r²SCAN+U gives Ni2Co3O8 (P-1) an elastic constant (C11) of 323 GPa, an elastic constant (C12) of 109 GPa, an elastic constant (C13) of 118 GPa, an elastic constant (C22) of 274 GPa, an elastic constant (C23) of 115 GPa and an elastic constant (C33) of 333 GPa.

r2SCAN gives Zr4MnGa3 (Pmm2) an elastic constant (C44) of 62.1 GPa, an elastic constant (C55) of 53.6 GPa and an elastic constant (C66) of 107 GPa.

r2SCAN predicts that La3Au8Ga3 (C2/m) has an elastic constant (C44) of 29.1 GPa, an elastic constant (C55) of 24.3 GPa, an elastic constant (C66) of 35.9 GPa, an elastic constant (C15) of -4.1 GPa, an elastic constant (C25) of -8.4 GPa and an elastic constant (C35) of 4.4 GPa.

r²SCAN+U predicts that GaAlCrF6 (C2) has an elastic constant (C44) of 11.2 GPa, an elastic constant (C55) of 9.7 GPa, an elastic constant (C66) of 14.1 GPa, an elastic constant (C15) of 0.9 GPa, an elastic constant (C25) of -5.8 GPa and an elastic constant (C35) of -3.2 GPa.

r2SCAN predicts that Ba8AgAu5 (I-4) has an elastic constant (C11) of 43.1 GPa, an elastic constant (C12) of 13.2 GPa, an elastic constant (C13) of 13.9 GPa, an elastic constant (C33) of 42.7 GPa, an elastic constant (C44) of 3.8 GPa and an elastic constant (C66) of 2.0 GPa.

r²SCAN+rVV10 gives SrYCuTe3 (Cmcm) an elastic constant (C11) of 94.0 GPa, an elastic constant (C12) of 30.9 GPa, an elastic constant (C13) of 18.1 GPa, an elastic constant (C22) of 65.2 GPa, an elastic constant (C23) of 27.2 GPa and an elastic constant (C33) of 81.8 GPa.

r²SCAN+rVV10 predicts that PdPS (Pbcn) has an elastic constant (C11) of 55.9 GPa, an elastic constant (C12) of 35.1 GPa, an elastic constant (C13) of 27.9 GPa, an elastic constant (C22) of 240 GPa, an elastic constant (C23) of 53.3 GPa and an elastic constant (C33) of 282 GPa.

r²SCAN+rVV10 gives CsICl6 (C2/c) an elastic constant (C44) of 7.5 GPa, an elastic constant (C55) of 8.3 GPa, an elastic constant (C66) of 7.1 GPa, an elastic constant (C15) of -1.7 GPa, an elastic constant (C25) of 2.1 GPa and an elastic constant (C35) of 1.5 GPa.